{"formula": "intermetallic TiMo2Al2", "sg": "P4/mbm", "case": "neutral B_i, 30-atom supercell, elemental reference states", "xc": "AM05", "remark": "doubtful: it includes the strain energy of another functional's geometry", "energy of formation [eV]": -0.08}
{"formula": "BrF4Li", "sg": "I-4", "case": "S_Br, dopant: S, 12.5%", "xc": "HSE06 hybrid DFT", "length of lattice vector a [Å]": 6.544, "unit-cell parameter c [Å]": 4.590, "avg. dopant–NN distance (4 neighbors) [Å]": 1.757, "ΔV_atom/V_atom [%]": -0.888}
{"formula": "intermetallic MgZrIrIn(110) surface", "sg": "F-43m", "case": "t_film = 6.9 Å", "xc": "DFT-LDA", "WF [eV]": 3.67}
{"formula": "Cd2Hg5Te7 (cadmium mercury telluride)", "sg": "I-4m2", "case": "neutral Vac_Te (site 2 of 4), 28-atom supercell", "xc": "DFT (PBEsol)", "computed width of the largest electronic gap close to E_F [eV]": 0.241, "computed energy gap between occupied and unoccupied states [eV]": 0.241}
{"formula": "BaZn2InSn", "sg": "P4/nmm", "case": "(100) surface, 4.6 Å film", "xc": "r2SCAN meta-GGA", "surface energy γ [J m⁻²]": 0.74}
{"formula": "CaMg2S3", "sg": "P-3m1", "case": "(11-20) surface, 9.4 Å film", "xc": "revTPSS", "E_vac − E_CBM [eV]": 2.54}
{"formula": "MnSbTe", "sg": "P3m1", "case": "free-standing 2D crystal, 2 monolayers", "xc": "HSE06 hybrid DFT", "magnetic moment per atom [μB/atom]": 1.01}
{"formula": "ordered Cd0.25Zn0.75Te(11-20) surface", "sg": "R3m", "case": "t_film = 10.9 Å", "xc": "DFT (PBEsol)", "E_vac − E_CBM [eV]": 3.61}
{"formula": "lanthanum tantalate (LaTaO4)", "sg": "I41/a", "case": "(001) facet, t_film = 11.5 Å", "xc": "DFT (PBEsol)", "surface energy γ [J m⁻²]": 0.76}
{"formula": "BaNiZnAs2 (barium nickel zinc arsenide)", "sg": "I-4m2", "case": "(100) facet, t_film = 8.2 Å", "xc": "vdW-DF3-opt1", "density of states within about 0.2 eV of the Fermi energy [states/eV per atom]": 0.513}
{"formula": "Nb5Ge (niobium germanide)", "sg": "Cmmm", "xc": "PET-OMat-S (machine-learned potential)", "mean atomic volume [A^3/atom]": 17.8}
{"formula": "Rb2SnAs2 (rubidium tin arsenide)", "sg": "Ibam", "case": "Ge_As, 1 of 12 replaced", "xc": "DFT (PBEsol)", "computed energy gap between occupied and unoccupied states [eV]": 0.305}
{"formula": "Cu7GaSi2 (copper gallium silicide)", "sg": "I4/mmm", "case": "(100) facet, t_film = 5.9 Å", "xc": "BEEF-vdW", "density of states within about 0.2 eV of the Fermi energy [states/eV per atom]": 0.313}
{"formula": "Rb3MgH5 (rubidium magnesium hydride)", "sg": "I4/mcm", "case": "Zn_Mg, 1 of 4 replaced", "xc": "DFT (PBEsol)", "ΔE_sub [eV]": -0.18}
{"formula": "Al4AsPSb2", "sg": "Amm2", "xc": "r2SCAN meta-GGA", "heat of formation [eV/atom]": -0.41}
{"formula": "ε-indium monoselenide", "case": "Pd_Se (site 1 of 2), 1 of 16 replaced", "xc": "r2SCAN+rVV10", "length of lattice vector a [Å]": 4.006, "unit-cell parameter c [Å]": 16.31, "avg. dopant–NN distance (3 neighbors) [Å]": 2.667, "ΔV_atom/V_atom [%]": -3.795}